Simulation summary

## BaNi3Al2 (space group P6/mmm)
r2SCAN results
maximum ρλ over the transport axes: 33.4 ×10⁻¹⁶ Ω m²